DFT results

hydroxylated monoclinic HfO2(-111), with 2.3 terminal OH, 2.3 bridging OH and 2.3 H2O per nm², one impact of a neutral 50 eV Ar atom, incident along the normal, aimed at a point 0.1 Å from the highest Hf atom, on a line that passes 1.78 Å from O 1.0 Å below the top and 0.10 Å from Hf 2.1 Å below the top, slab at 0 K
functional: r2SCAN molecular dynamics
remark: not checked against measurements; the pseudopotentials make the closest collision's repulsion too high; one trajectory, not a mean
angle of emergence of the backscattered Ar from the normal: 10 °
lab-frame scattering angle of reflected Ar w.r.t. its incident direction: 170 °

AlN with dual cation substitution by Mg (16.7%) and Ge (16.7%) in the layered-hexagonal (h-BN-type) phase, layers held planar, 0 GPa, Al32Mg8Ge8N48 quasirandom supercell, single configuration
functional: HSE06 on r2SCAN+rVV10 geometries
remark: this method missed its lab check
theoretical bandgap (counting any defect levels): 3.05 eV

aqueous acid attack by H3O⁺ on cluster-modeled SiO2 (Si(OH)3-OSiH3) with hydrolytic Si-O bond rupture, 6 additional explicit H₂O, etchant at 1 mol L⁻¹, alternative pathway (associative) rather than the lowest found
functional: ωB97M-V/SMD//B3LYP-D4
remark: this method missed its lab check; probably too high, as the hydronium must stay beside the bond
Gibbs energy of activation at 25 °C taken as the largest increase from the reactants or any preceding minimum: 75.4 kJ mol⁻¹

amorphous gallium zinc oxide with an atomic Ga:Zn ratio of 1:1, O atom (bonded to 3 Ga; 3.11 Å from the defect) at interstitial H (charge -1; as a hydroxyl; nearest metals Ga at 2.5 Å, Zn at 2.6 Å, Zn at 2.7 Å, Ga at 2.7 Å and Ga at 3.6 Å)
functional: r²SCAN
remark: such values missed their lab check; a learned potential made the glass; metals trap two of the electrons; includes a lasting rearrangement of the glass
¹⁷O C_Q: 5.00 MHz
quadrupolar asymmetry parameter η_Q: 0.73

cubic yttrium oxide (Ia-3), vacancy–hafnium complex (v_O–Hf_Y), charge 0, spin 1/2, on the Y site with 6 O at a mean 2.28 Å, about C1 symmetry, nucleus: O with 4 Y at 2.23 to 2.26 Å, 2.24 Å from the atom with the most spin
functional: HSE06
principal component of A(¹⁷O) with the smallest absolute value: -4.65 MHz
oxygen-17 hyperfine interaction tensor eigenvalue with the middle absolute value: -5.14 MHz
¹⁷O A-tensor eigenvalue of largest magnitude: -11.3 MHz
core spin-polarisation contribution to A_iso(¹⁷O): 1.48 MHz

amorphous indium gallium oxide with an atomic In:Ga ratio of 1:5, Ga atom (with a share of the trapped electrons; neighbours O at 1.91, 1.94, 2.09 and 2.25 Å; nearest metal Ga at 2.65 Å; 1.48 Å from the defect) at an O vacancy (charge 0; the missing O was bonded to 3 Ga; nearest metals Ga at 1.5 Å, Ga at 1.6 Å, Ga at 2.1 Å, Ga at 3.3 Å and Ga at 3.4 Å)
functional: HSE06 ΔSCF on r2SCAN geometries
remark: not checked against measurements; a learned potential made the glass
Ga 2p core-level shift (CLS) from the mean Ga binding energy in the pristine film: -0.01 eV

hydrogen-terminated silicon (111) surface with one H on each topmost atom, one impact of a neutral 25 eV Ar atom, normal incidence, impact parameter 1.72 Å to H (1.5 Å above the top) and 1.72 Å to Si (at the top), slab at 0 K, at the instant of peak force on the projectile
functional: PBEsol on r2SCAN geometries
remark: not checked against measurements; one trajectory, not a mean
E_pot − E_pot(slab at rest, projectile at ∞): 15.26 eV

polar orthorhombic (Pca21) Hf0.5Zr0.5O2 with Si on 6.25% of the cation sites and Ce on 6.25% of the cation sites, stress-free, one quasi-random Hf14Zr14Si2Ce2O64 cell, single domain, axis 1 the long one and 3 along the polarization as counted from fluorite
functional: LDA
remark: not checked against measurements
elastic modulus C44: 76 GPa
elastic modulus C55: 60 GPa
elastic modulus C66: 102 GPa

the gas-phase dissociation Co(acac)(CO)⁻ → Co(acac)⁻ + CO, acac: acetylacetonato
functional: ωB97M-V//ωB97X-D3(BJ)
remark: not checked against measurements; the double hybrid and the other functionals disagree; spin-contaminated
D(0 K): 1.85 eV

pre-reaction complex of the gas-phase protolysis MoI4 + (CH3)3CNH2 → Mo((CH3)3CNH)I3 + HI, triplet state
functional: r2SCAN-D4//ωB97X-D3(BJ)
remark: not checked against measurements
H − H(separated reactants) at 298 K: -69.0 kJ mol⁻¹

supported Ru_4 cluster on bare GaN(10-10), without surface reaction
functional: rev-vdW-DF2
remark: the same calculation in r2SCAN+rVV10 missed its lab check; a larger cell may hold a lower, longer shape; its magnetic state differs between methods
ΔE(upright or heaped − flat-lying): 0.85 eV

single interstitial Hf atom in a-Ni50Ta50, inserted into the largest voids, then relaxed, average over sites
functional: r²SCAN
remark: a learned potential made the glass
q_Bader(Hf) at the lowest-barrier saddle point: 1.09 e
V_Bader(Hf) at the lowest-barrier saddle point: 14.1 Å^3
local moment on the Hf atom at the top of the lowest migration barrier: 0 μB
nearest-neighbor distance of Hf at the saddle point of the lowest-barrier hop: 2.42 angstrom